{"formula": "gaseous SeH(CF3)", "xc": "PBE0-D3(BJ)", "dipole moment [D]": 1.39, "HOMO energy [eV]": -7.67, "calculated HOMO-LUMO gap [eV]": 6.76, "zero-point energy [kJ/mol]": 57.5, "standard entropy at 298 K [J/(mol K)]": 320, "harmonic wavenumber of the strongest infrared band [cm-1]": 1125}
{"formula": "pyrite-type PtBi2", "sg": "Pa-3", "case": "r2SCAN structure", "xc": "LAK", "remark": "without dispersion, so weakly bound layers or chains may lie too far apart", "ballistic conductance per area (across the (001) plane) [×10¹⁵ S/m²]": 0.242, "ballistic conductance per area (across the (110) plane) [×10¹⁵ S/m²]": 0.237, "ballistic conductance per area (across the (111) plane) [×10¹⁵ S/m²]": 0.234}
{"formula": "clean TiN(100) surface", "case": "tetrakis(dimethylamido)hafnium adsorbed on a full inhibitor layer of bis(dimethylamino)dimethylsilane (bound by SiMe2(NMe2)2 → SiC4H12N* + C2H6N*; 1.1 per nm²), A = 1.78 nm² per cell", "xc": "transition-state theory on r²SCAN+rVV10", "remark": "not checked against measurements; with estimated vibrations", "Arrhenius activation energy of molecular desorption (250 °C) [eV]": 0.74, "log10 of the prefactor of molecular desorption in s⁻¹ (250 °C)": 19.1, "log10 of the rate constant of molecular desorption in s⁻¹ (150 °C)": 10.2, "log10 of the rate constant of molecular desorption in s⁻¹ (250 °C)": 11.9, "log10 of the rate constant of molecular desorption in s⁻¹ (350 °C)": 13.1}
{"formula": "unimolecular decomposition of the free FeO(OH)2 cation to O + Fe(OH)2⁺", "xc": "ωB97M-V//ωB97X-D3(BJ)", "remark": "not checked against measurements; the double hybrid and the other functionals disagree; a ground state's spin is unsure; spin-contaminated", "dissociation energy at 0 K [eV]": 1.46}
{"formula": "ordered Hf0.5Zr0.5O2", "sg": "Pc", "case": "complex of a C atom occupying an O lattice site and an interstitial H atom, polar orthorhombic phase, Hf and Zr in alternate (001) planes, charge 0, spin 1/2, on the O site with 2 Hf and 1 Zr at a mean 2.11 Å, about C1 symmetry, nucleus: Hf with 6 O at 2.07 to 2.23 Å, 1 C at 2.15 Å and 1 H at 2.54 Å, 2.15 Å from the atom with the most spin", "xc": "HSE06", "remark": "this charge is never the stable one", "net spin on the atom (in its Voronoi cell) [electrons]": 0.004, "net s spin on the atom (in its PAW sphere) [electrons]": -0.001, "net d spin on the atom (in its PAW sphere) [electrons]": -0.001}
{"formula": "the gas-phase ion-pair formation e⁻ + SeMe(NCO) → Se(NCO)⁻ + CH3⁺ + e⁻", "xc": "ωB97M-V//ωB97X-D3(BJ)", "remark": "not checked against measurements", "thermochemical threshold energy at 0 K [eV]": 9.76}
{"formula": "elementary step SiHCH3* → CH3* + SiH* on NiSi(111) with mixed Ni/Si termination", "xc": "RPBE//rev-vdW-DF2", "remark": "not checked against measurements", "reaction energy (each species adsorbed separately) [eV]": -0.82}
{"formula": "a-InGaZnO4 (cooling rate 3 K/ps)", "case": "Zn atom (neighbours O at 1.93, 1.95 and 2.03 Å; H at 1.65 Å; nearest metal Zn at 2.54 Å; 1.65 Å from the defect) at an O vacancy holding two H (charge 0; as two H on metals; the missing O was bonded to 1 In, 1 Ga and 1 Zn; nearest metals Zn at 2.1 Å, In at 2.1 Å, Zn at 2.7 Å, Ga at 3.0 Å and Ga at 3.1 Å)", "xc": "r²SCAN", "remark": "not checked against measurements; a learned potential made the glass; with the core hole its sign may differ", "initial-state Zn 1s binding-energy shift (relative to its element's mean in the defect-free film) [eV]": 0.39, "initial-state Zn 1s binding-energy shift (relative to the same atom without the defect) [eV]": 0.11}
{"formula": "Σ11 (110) twist grain boundary in bcc Mo", "xc": "GGA-PBEsol", "remark": "not checked against measurements", "work of separation [J/m²]": 5.21}
{"formula": "(0001)-oriented GaN with three-quarters of a monolayer of chlorine atoms, referenced to the topmost gallium layer", "case": "surface Cl atom (bonded to 2 Ga; 0.3 Å below the surface's top heavy atom; one of 3 alike)", "xc": "r²SCAN+rVV10", "remark": "the slab has an unscreened polarization field", "shortest bond length Cl-Ga [Å]": 2.30, "longest bond length Cl-Ga [Å]": 2.58}
{"formula": "intermetallic Al3Ti", "sg": "I4/mmm", "case": "Ti-on-Al antisite defect, Al 2b site, D0_22 structure", "xc": "RPBE + dilute-defect thermodynamics", "remark": "not checked against measurements", "effective formation energy at low temperature (stoichiometric crystal) [eV]": 1.20}
{"formula": "MoN", "sg": "Pnma", "case": "H migration by the interstitial mechanism, no tunneling, direction unspecified", "xc": "r²SCAN + harmonic transition-state theory", "remark": "not checked against measurements; most of the impurity would be trapped at vacancies, so a measured diffusivity would be lower", "ratio of deuterium's diffusivity to hydrogen's (100 °C)": 1.02, "ratio of deuterium's diffusivity to hydrogen's (400 °C)": 0.87, "ratio of deuterium's diffusivity to hydrogen's (800 °C)": 0.78}